r2SCAN meta-GGA run on HfVW (Imma) finished: CIELAB lightness L* = 83, a* value = -3, CIELAB b* = 1, colour coordinate C* (CIELAB) = 3
r2SCAN+rVV10 run on barium aluminum phosphide (Ba3AlP3) (P2_1/c) finished: electric field gradient (EFG) Vzz at aluminum nuclei = 1.50 ×10²¹ V/m², EFG asymmetry parameter η at the Al site = 0.32, size of the Al NMR quadrupolar coupling CQ = 5.31 MHz, highest pure quadrupole resonance frequency of aluminum = 1.56 MHz
r2SCAN shifted to the HSE06 gap run on barium aluminum nitride (Ba3Al2N4) (Pnna) finished: computed absorption edge offset above Eg = 0.42 eV, direct optical absorption onset E_onset at 10 μm⁻¹ = 3.56 eV, direct-transition absorption coefficient α(589 nm) = 0.00 per μm, photovoltaic efficiency limit of a 0.5 μm film from direct optical transitions = 4.2 %
r2SCAN+rVV10 run on C16H36Ag2N8O8 (P-1) finished: N 2p PDOS per atom integrated over occupied states = 3.2, nitrogen 2p band centre (filled states only, valence band top at zero) = -4.20 eV, H 1s PDOS per atom integrated over occupied states = 0.6, hydrogen 1s band centre (filled states only, valence band top at zero) = -5.87 eV
r2SCAN meta-GGA run on ScYSi2O7 (C2) finished: avg. Bader charge (Y) = 2.31 e, avg. Bader charge (Sc) = 2.18 e, avg. Bader charge (Si) = 3.33 e, avg. Bader charge (O) = -1.59 e
r2SCAN meta-GGA run on francium molybdenum oxide (FrMo2O6) (Fd-3m) finished: Curie point temperature = 207 K, molecular-field ordering temperature = 306 K, Curie–Weiss temperature = 306 K, magnon bandwidth = 449 meV
r2SCAN meta-GGA run on Gd6CrSi2S14 (P1) finished: E above hull = 0.0 meV atom⁻¹, cohesive energy Ec = 5.25 eV per atom, ρ_calc = 5.12 g/cc
r2SCAN meta-GGA run on Ca-Pd-Al compound CaPd4Al3 (R-3m) (remark: metallic, and in good metals electrons carry most of the heat) finished: bulk/shear modulus ratio = 2.09, longitudinal wave speed cL = 4.60 km/s, speed of sound (transverse waves) = 2.48 km/s, Debye-averaged speed of sound = 2.77 km/s, θD = 322 K, minimum lattice thermal conductivity = 0.81 W/m-K
r2SCAN meta-GGA run on strontium zinc indium oxide (Sr2ZnInO5) (Cmc2_1) finished: net magnetic moment μ = 0.11 Bohr magnetons per atom
r2SCAN+rVV10 run on calcium plutonium nitride (Ca2PuN2) (R-3m) finished: average volume per atom = 19.6 Å³ per atom
r2SCAN meta-GGA run on scandium iridium germanide (Sc2Ir3Ge) (R-3m) (remark: metallic, and in good metals electrons carry most of the heat) finished: bulk/shear modulus ratio = 2.40, longitudinal wave speed cL = 5.05 km/s, speed of sound (transverse waves) = 2.61 km/s, Debye-averaged speed of sound = 2.92 km/s, θD = 343 K, minimum lattice thermal conductivity = 0.89 W/m-K
r2SCAN meta-GGA run on calcium platinum zinc arsenide (Ca3Pt2Zn2As4) (P-3m1) finished: electric field gradient (EFG) Vzz at zinc nuclei = 0.13 ×10²¹ V/m², EFG asymmetry parameter η at the Zn site = 0.00, size of the Zn NMR quadrupolar coupling CQ = 0.375 MHz, highest pure quadrupole resonance frequency of zinc = 0.112 MHz
r2SCAN meta-GGA run on La-Pt-Bi compound La3Pt8Bi (R3m) finished: unscreened Drude ħω_p = 2.05 eV, minimum unscreened plasma energy over polarizations = 1.99 eV, lowest plasmon energy = 11.81 eV, fraction of incident sunlight absorbed by an opaque specimen = 44 %, daylight transmission at 10 nm thickness = 19 %, hyperbolic spectral bandwidth Δ(ħω) = 0.00 eV
r2SCAN meta-GGA run on YbHgF4 (P4/mmm) finished: Yb-projected spin moment magnitude from a calculation with spin-orbit coupling = 0.61 μ_B, total spin magnetization with SOC = 0.63 μB per formula unit
r2SCAN meta-GGA run on Sc6As2PSe3 (C2/m) finished: 11 component of the elastic stiffness tensor in Voigt notation = 190 GPa, 12 component of the elastic stiffness tensor in Voigt notation = 36.0 GPa, 13 component of the elastic stiffness tensor in Voigt notation = 39.4 GPa, 22 component of the elastic stiffness tensor in Voigt notation = 169 GPa, 23 component of the elastic stiffness tensor in Voigt notation = 67.7 GPa, 33 component of the elastic stiffness tensor in Voigt notation = 162 GPa
r2SCAN meta-GGA run on Mg-Rh-Ag compound Mg2RhAg (P4/mmm) finished: wavelength at the reflectance minimum = 420 nm, reflectance at the dip = 45 %